Calculated properties

Crystal	Symmetry	System	Method	Result
ScSbS3	Pnma	-	r2SCANh	electronic permittivity 7.04; lowest optical vibration at Γ 35 cm⁻¹; highest vibration at Γ, with the longitudinal shift 379 cm⁻¹
MgTe9	C2	temperature: 300	r2SCAN+rVV10	lattice thermal conductivity in its best direction at 300 K by the Boltzmann equation in r2SCAN 0.90 W/(m K); mean lattice thermal conductivity with one isotope of each element at 300 K by the Boltzmann equation in r2SCAN 0.77 W/(m K); share of the heat-carrying phonons' scattering that is by four-phonon collisions at 300 K by the Boltzmann equation in r2SCAN 7.3 %; free path beyond which half of the heat is carried at 300 K by the Boltzmann equation in r2SCAN 14.3 nm; lattice thermal conductivity along a at 300 K by the Boltzmann equation in r2SCAN 0.88 W/(m K); lattice thermal conductivity along b at 300 K by the Boltzmann equation in r2SCAN 0.75 W/(m K)